We ran TASK on interstitial H near the interface of Si3N4 on the polar faces of Al0.25Ga0.75N (2.0 Å into the amorphous Si3N4 from interface 2, the N face, (000-1), of Al0.25Ga0.75N against Si3N4, bonded to 1 N at charge +1, bonded to 1 N at charge -1) (remark: one site in one model; shallow levels aren't counted; includes a wider rearrangement of the stack; the defect moves or rebonds away from this site; the H stays a proton, with its electrons on the stack's own atoms) and found that its stable charge with the Fermi level at the VBM of Al0.25Ga0.75N is 1 e and its stable charge with the Fermi level at the CBM of Al0.25Ga0.75N is -1 e.
We ran HISS on Ga on Al's site near the interface of Al2O3 on Al0.25Ga0.75N(0001) (1.2 Å into the amorphous Al2O3 from interface 2, the N face, (000-1), of Al0.25Ga0.75N against Al2O3, at a site bonded to 1 N + 4 O) (remark: one site in one model; shallow levels aren't counted) and found that its stable charge with the Fermi level at the VBM of Al0.25Ga0.75N is 1 e and its stable charge with the Fermi level at the CBM of Al0.25Ga0.75N is 0.00 e.
When interstitial H near the interface of SiO2 on the polar faces of Al0.25Ga0.75N (3.4 Å into the Al0.25Ga0.75N from interface 1, the metal face, (0001), of Al0.25Ga0.75N against SiO2, bonded to 1 N at charge +1, bonded to 2 Al + 1 Ga at charge -1) is calculated with DFT-r2SCAN (remark: one site in one model; shallow levels aren't counted; its depth differs with its charge), the stable charge with the Fermi level at the VBM of Al0.25Ga0.75N is 1 e and the stable charge with the Fermi level at the CBM of Al0.25Ga0.75N is -1 e.